DFT results

| formula | symmetry | theory | magnetization M [Bohr magnetons per atom] |
|---|---|---|---|
| Co2AgNi2Al5 | Amm2 | DFT-r2SCAN | 0.15 |